orthorhombic Ag4AuCuIn2 [Pmm2]
functional: PBE
ΔEf: 0.0 eV atom⁻¹

MgZn2O3 [P3m1]
functional: PBE
ΔEf: -2.0 eV atom⁻¹

trigonal GaIn2N3 [P3m1]
functional: PET-OMAD-S (machine-learned potential)
ΔEf: -0.2 eV atom⁻¹

orthorhombic Mg2ScTa [Pmm2]
functional: PBEsol
ΔEf: 0.3 eV atom⁻¹

tetragonal BaCaO6Ti2 [P4/mmm]
functional: LDA
remark: doubtful: it includes the strain energy of another functional's geometry
ΔEf: -3.5 eV atom⁻¹

orthorhombic Hf3MoN4 [Cmmm]
functional: PBEsol
ΔEf: -1.5 eV atom⁻¹

hexagonal ordered Sn0.5Si0.5O2 [P-6m2]
functional: PBEsol
ΔEf: -2.0 eV atom⁻¹

SnGe [R-3m]
functional: PBE
ΔEf: 0.1 eV atom⁻¹

trigonal HfS7SeSn3 [P3m1]
functional: PBE+D3(BJ)
ΔEf: -0.8 eV atom⁻¹

orthorhombic Al12NbTa2Ti [Pmmm]
functional: LDA
remark: doubtful: it includes the strain energy of another functional's geometry
ΔEf: -0.4 eV atom⁻¹

TaWS2Se2 [P3m1]
functional: PBE+D3(BJ)
ΔEf: -0.9 eV atom⁻¹

tetragonal CuF2K [P4/mmm]
functional: r²SCAN+D3(BJ)
remark: doubtful: it includes the strain energy of another functional's geometry
ΔEf: -1.8 eV atom⁻¹

hexagonal CoMn [P-6m2]
functional: PBE
remark: doubtful: it includes the strain energy of another functional's geometry
ΔEf: 0.0 eV atom⁻¹

Y4Sc3GaN8 [P2/m]
functional: PBEsol
ΔEf: -1.7 eV atom⁻¹

Pb2TiNbSe6 [P-3m1]
functional: r²SCAN
remark: doubtful: it includes the strain energy of another functional's geometry
ΔEf: -0.7 eV atom⁻¹

monoclinic H2NaO2Rb [Pm]
functional: PBE
ΔEf: -1.3 eV atom⁻¹

rhombohedral ordered Mg0.5Zn0.5O [R-3m], 38% unlike-species pairs, R-3m ordering
functional: PBE
ΔEf: -2.0 eV atom⁻¹

tetragonal CaSc2Si2 [P4mm]
functional: PBEsol
ΔEf: -0.3 eV atom⁻¹

hexagonal ReSe4Sn [P-6m2]
functional: r²SCAN+rVV10
remark: doubtful: it includes the strain energy of another functional's geometry
ΔEf: -0.1 eV atom⁻¹

tetragonal N2RuSr [P4/nmm]
functional: PET-MAD-S 1.6 (machine-learned potential)
ΔEf: -0.3 eV atom⁻¹

trigonal AsB2N [P-3m1]
functional: r²SCAN
remark: doubtful: it includes the strain energy of another functional's geometry
ΔEf: 0.0 eV atom⁻¹

cubic Co4NbTi [F-43m]
functional: vdW-DF-cx
remark: doubtful: it includes the strain energy of another functional's geometry
ΔEf: -0.3 eV atom⁻¹

hexagonal C2Sc [P6/mmm]
functional: r²SCAN
remark: doubtful: it includes the strain energy of another functional's geometry
ΔEf: 0.4 eV atom⁻¹

hexagonal ordered MgCl1.5Br0.5 [P-6m2]
functional: r²SCAN
ΔEf: -1.9 eV atom⁻¹

trigonal MoS3SeSn [P3m1]
functional: r²SCAN+D3(BJ)
ΔEf: -0.5 eV atom⁻¹

monoclinic ordered W0.5Mo0.5Te2 [Pm]
functional: rVV10
ΔEf: -0.1 eV atom⁻¹

cubic CoCr4O8Zn [F-43m]
functional: r²SCAN
ΔEf: -2.2 eV atom⁻¹

GaAlAsSb [R3m]
functional: PBEsol
ΔEf: -0.2 eV atom⁻¹

orthorhombic Ge2Si3Sn [Imm2]
functional: LDA
remark: doubtful: it includes the strain energy of another functional's geometry
ΔEf: 0.1 eV atom⁻¹

hexagonal CdGeLu [P63mc]
functional: PW91
ΔEf: -0.4 eV atom⁻¹

cubic ordered Ge0.5Sn0.5O2 [F-43m]
functional: SevenNet-l3i5 (machine-learned potential)
ΔEf: -1.4 eV atom⁻¹

B2NP [P3m1]
functional: LDA
remark: doubtful: it includes the strain energy of another functional's geometry
ΔEf: -0.4 eV atom⁻¹